According to r2SCAN meta-GGA, a dilute Ru solute in Cr2AlC MAX phase (P63/mmc) (remark: it replaces Cr) has a heat of solution at saturation of 1.58 eV, a change of volume of 2.1 Å³ per solute atom and a solute moment of 0.2 μB.

At the r2SCAN meta-GGA level, a dilute Co impurity in AlC2Zr3 MAX phase (P6_3/mmc) (remark: it replaces Al) shows a heat of solution at saturation of 1.66 eV, a change of volume of -2.6 Å³ per solute atom and a solute moment of 1.7 μB.